Calculations on the (203) surface plane of Ni3Al2Si3 in No. 129 (non-spin-polarized) with r2SCAN yield a surface energy of 1.57 J/m².